Calculated properties

## KP3 (I4/mcm, no. 140)
HSE06 results
theoretical smallest direct gap: 1.409 eV

## Pb5S4Se (R-3m)
HISS+SOC results
theoretical smallest direct gap: 0.362 eV

## Ba2ZrPbO6 (I4/m, no. 87)
LDA results
theoretical smallest direct gap: 2.202 eV

## MgZnIn4O8 (R3m)
HSE06 results
theoretical smallest direct gap: 2.832 eV

## Al5NAs4 (Imm2, no. 44), on the lattice of Ga5NAs4
HSE06 results
theoretical smallest direct gap: 0.732 eV

## RuPSe (P21/c), at 6 GPa
N12-SX results
theoretical smallest direct gap: 1.649 eV

## AlBN2 (Pmn2_1, no. 31), +2% biaxial strain in the (100) plane
HSE06 results
theoretical smallest direct gap: 6.071 eV

## LiScSTe (Cc, no. 9)
HSE06 results
theoretical smallest direct gap: 2.841 eV